ordered Mg₀.₅Zn₀.₅O (#156) by DFT (PBE) (remark: doubtful: it includes the strain energy of another functional's geometry) → ΔE_f -2.1 eV atom⁻¹
HfZrTi2N4 (I-4m2) by DFT (PBE) → N(E) within ~0.4 eV of E_F 0.418 states/eV per atom
(0001)-oriented YbMg₂Sb₂ surface (#164), 22.2 Å thin film by DFT (PBEsol) (remark: 4f levels left out) → theoretical minimum direct energy gap 1.624 eV
(110)-oriented SnSb surface (#123), 8.7 Å thin film by DFT (PBE) → surface energy 0.4 J m⁻²
AlAs, slab model of the (001) surface, roughly 8 Å in thickness, outermost Al sites occupied by In by WC → theoretical band gap 0.0 eV
(010)-oriented Mg₅ZnO₆ surface (#65), 6.3 Å thin film by PBE+D3(BJ) (remark: doubtful: it includes the strain energy of another functional's geometry) → surface energy 1.3 J m⁻²
HfSc₃N₄ (#221) by r2SCAN meta-GGA → ΔE_f -2.2 eV atom⁻¹
InGaAlP₃ (#156) by rSCAN → theoretical band gap 1.5 eV
GaTe, neutral V_Ga center in a sheet, +2.4% in-plane biaxial strain, 36-atom supercell, Te-rich conditions by DFT (PBE) → defect formation energy 1.7 eV
(010)-oriented CoPt₂Ni₂ surface (#44), 7.2 Å thin film by DFT (PBEsol) → magnetization M 0.8 Bohr magnetons per atom
Al3GaAs4 (Pm-3m) by DFT (PBE) → N(E) within ~0.4 eV of E_F 0.422 states/eV per atom
Sr₄Zr₂SnPbO₁₂ (#83) by DFT (PBEsol) (remark: doubtful) → m_h* (harmonic average over directions) 2.543 m_e